Computed values

CsCl-type VRu, started as CsCl type
functional: LDA
C44: 109.2 GPa
isotropic Poisson ratio (VRH): 0.370
longitudinal wave velocity of the polycrystalline aggregate: 6.349 km/s
aggregate shear-wave velocity VS: 2.887 km/s
ΘD (elastic): 413.8 K

NbAg2 (space group P6/mmm, no. 191)
functional: MACE-MPA-0 (machine-learned potential)
C44: 18.60 GPa
isotropic Poisson ratio (VRH): 0.337
longitudinal wave velocity of the polycrystalline aggregate: 3.931 km/s
aggregate shear-wave velocity VS: 1.950 km/s
ΘD (elastic): 250.0 K

Hf2TaGe2 (space group P4/mbm, no. 127)
functional: PET-OMat-S (machine-learned potential)
C44: 103.1 GPa
isotropic Poisson ratio (VRH): 0.263
longitudinal wave velocity of the polycrystalline aggregate: 4.640 km/s
aggregate shear-wave velocity VS: 2.632 km/s
ΘD (elastic): 331.7 K

Mn2SeTe (space group P3m1, no. 156), on the lattice of Cd2SeTe
functional: MACE-MPA-0 (machine-learned potential)
C44: 15.35 GPa
isotropic Poisson ratio (VRH): 0.284
longitudinal wave velocity of the polycrystalline aggregate: 3.710 km/s
aggregate shear-wave velocity VS: 2.038 km/s
ΘD (elastic): 209.8 K

Pd8Li (space group I4/mmm), on the lattice of Pd8Cu
functional: MACE-MPA-0 (machine-learned potential)
C44: 71.80 GPa
isotropic Poisson ratio (VRH): 0.343
longitudinal wave velocity of the polycrystalline aggregate: 4.197 km/s
aggregate shear-wave velocity VS: 2.053 km/s
ΘD (elastic): 277.4 K

Mg4Ni3In (space group P4/mmm, no. 123)
functional: PET-OMat-S (machine-learned potential)
C44: 58.13 GPa
isotropic Poisson ratio (VRH): 0.318
longitudinal wave velocity of the polycrystalline aggregate: 4.757 km/s
aggregate shear-wave velocity VS: 2.458 km/s
ΘD (elastic): 325.4 K

Hf4Fe3Ir (space group P4/mmm, no. 123)
functional: MACE-MPA-0 (machine-learned potential)
C44: 67.87 GPa
isotropic Poisson ratio (VRH): 0.303
longitudinal wave velocity of the polycrystalline aggregate: 4.136 km/s
aggregate shear-wave velocity VS: 2.200 km/s
ΘD (elastic): 290.9 K

Ta5Cu3 (space group P4/mmm, no. 123)
functional: PET-OMAD-S (machine-learned potential)
C44: 84.21 GPa
isotropic Poisson ratio (VRH): 0.367
longitudinal wave velocity of the polycrystalline aggregate: 4.126 km/s
aggregate shear-wave velocity VS: 1.890 km/s
ΘD (elastic): 255.2 K